First-principles data

KOsTeO6 (P312), 189Os Mössbauer spectrum by DFT (r2SCAN) => quadrupole coupling (Os) 6.30 mm/s, field gradient Vzz (Os) 8.85 ×10²¹ V/m², field gradient's asymmetry (Os) 0.13
LiTlOs2O8 (C2/m), 189Os Mössbauer spectrum by DFT (r2SCAN) => quadrupole coupling (Os) -5.94 mm/s, field gradient Vzz (Os) -8.34 ×10²¹ V/m², field gradient's asymmetry (Os) 0.23
tetragonal K$_4$Os$_2$OCl$_{10}$ (#139), Mössbauer hyperfine parameters of 189Os by r2SCAN+rVV10 => quadrupole coupling (Os) 3.98 mm/s, field gradient Vzz (Os) 5.58 ×10²¹ V/m², field gradient's asymmetry (Os) 0.00
monoclinic K$_4$OsO$_4$ (#12), Mössbauer hyperfine parameters of 189Os by DFT (r2SCAN) => quadrupole coupling (Os) 22.26 mm/s, field gradient Vzz (Os) 31.3 ×10²¹ V/m², field gradient's asymmetry (Os) 0.04
monoclinic osmium diselenide (#12), Mössbauer hyperfine parameters of 189Os by r2SCAN+rVV10 => quadrupole coupling (Os) 13.04 mm/s, field gradient Vzz (Os) 18.3 ×10²¹ V/m², field gradient's asymmetry (Os) 0.05
Pb2OsO5 (Immm), 189Os Mössbauer spectrum by DFT (r2SCAN) => quadrupole coupling (Os) 4.82 mm/s, field gradient Vzz (Os) 6.77 ×10²¹ V/m², field gradient's asymmetry (Os) 0.69
monoclinic C$_{12}$H$_8$Br$_2$N$_2$O$_2$Os (#7), Mössbauer hyperfine parameters of 189Os by r2SCAN+rVV10 => quadrupole coupling (Os) 27.90 mm/s, field gradient Vzz (Os) 39.2 ×10²¹ V/m², field gradient's asymmetry (Os) 0.04